Calculated properties

CoPt2Al4 (R-3m), (0001) surface, 6.8 Å film / DFT (r2SCAN) / WF: 4.52 eV
wolframite InNbO₄, Ga substitutional on In, 1 out of 4 / r²SCAN+D3(BJ)-ATM / substitutional energy: -0.05 eV
Mg₂La₃In (P4/mmm) / r²SCAN+rVV10 / mean atomic volume: 30.9 Å3/atom
A15 Cr₃Rh / DFT (r2SCAN) / mean atomic volume: 12.1 Å3/atom
Fe₄Pt₃Pd₂ (C2/m) / r²SCAN+rVV10 / ΔH_f: -0.25 eV atom⁻¹
ZrTa₂MoSi₂ (Fmm2) / DFT (r2SCAN) / a: 5.100 Å / b lattice parameter: 8.816 Å / c: 8.743 Å / volumetric mass density: 10.23 g/cm^3 / average nearest-neighbor distance ⟨d_NN⟩: 2.614 Å / average distance from Si to its 10 nearest neighbors: 2.630 Å
La₃GaO (P4/mmm), neutral H interstitial defect, 25 atoms per supercell / DFT (LDA) / N(E) within ~0.4 eV of E_F: 0.799 states/eV per atom
La₂Fe₂Al₂C(010) surface (C2/m), 8.4 Å thin film / hybrid DFT (HSE06) / calculated bandgap energy: 0.00 eV
Hg₃TeSe₂ (Cmc2₁) / PET-OMAD-S (machine-learned potential) / Hill shear modulus: 12.37 GPa / aggregate Young's modulus Y (VRH): 34.02 GPa / highest Gamma-point phonon wavenumber of the calculated cell: 172.3 1/cm / polycrystalline Poisson's ratio ν (Hill average): 0.375 / longitudinal wave velocity of the polycrystalline aggregate: 2.778 km/s / speed of sound (shear waves, polycrystal): 1.243 km/s
β-Cr₂N / PBEsol+DMFT / maximum long-time d-shell magnetic moment in the paramagnetic phase: 0.425 μB / largest instantaneous d-electron local moment: 2.040 μB
ordered Sr₀.₅Ca₀.₅ZnSi(112̄0) surface (P3̄m1), 10.5 Å thin film / HISS / calculated bandgap energy: 0.38 eV
Ti₅Ru₃(110) surface (P4/mmm), 4.3 Å thin film / DFT (LDA) / N(E) within ~0.2 eV of E_F: 1.316 states/eV per atom